Calculated properties

rev-vdW-DF2 predicts that SnGe3Se3Te [Pm, monoclinic] (shear strain of +2.25% between the [010] and [100] directions) has a direction-averaged hole mass m_h (harmonic mean) of 0.346 m_e, an E_strain of 1.443 meV atom⁻¹ and a tangential stress of 0.796 GPa. r2SCAN+D4 predicts that C4H8N2O2S [P-1, triclinic] (remark: doubtful) has a direction-averaged hole mass m_h (harmonic mean) of 3.913 m_e.